At the r²SCAN level, hexagonal BaSe3V shows a permittivity at 633 nm (ε1) of 6.8 and a permittivity at 633 nm (ε2) of 3.4.
According to r²SCAN, tetragonal AgSc3Zr2 [P4/mmm] has a permittivity at 633 nm (ε1) of -3.9 and a permittivity at 633 nm (ε2) of 17.
At the r²SCAN level, orthorhombic RhV4W3 [Pmmm] shows a permittivity at 633 nm (ε1) of -8.5 and a permittivity at 633 nm (ε2) of 30.
At the r²SCAN level, orthorhombic AlIr2Y2 [Immm] shows a permittivity at 633 nm (ε1) of 0.21 and a permittivity at 633 nm (ε2) of 12.